Q: What does r²SCAN ΔSCF on r²SCAN+rVV10 geometries give for an N atom (in C6H21HfN3O4Ta; bonded to 2 C and Hf; one of 3 alike) of the adsorbed product of the step Ta-O-H* + Hf(NMe2)4 → Ta-O-Hf(NMe2)3* + HNMe2 (earlier: TaCl5 binds at O-H and loses Cl as HCl, then H2O replaces the grafted group's Cl with OH, releasing HCl (four times)) on (101)-oriented α-cristobalite SiO₂ with a single-silanol surface concentration of 4.9 × 10¹⁴ cm⁻² (coverage 0.61 × 10¹⁴ cm⁻²) (remark: not checked against measurements; the product may have lower forms)?
A: The N 1s XPS peak shift in binding energy, with N bonded to 2 C and one Hf in vapor-phase Hf(NMe2)4 set to zero is 0.16 eV, the initial-state term of ΔEB(N 1s), referenced to N coordinated to 2 C and Hf in the free Hf(NMe₂)₄ molecule is 0.73 eV and the final-state (FS) term of the N 1s CLS vs. N coordinated by 2 C and Hf in a free TDMAH molecule is -0.57 eV.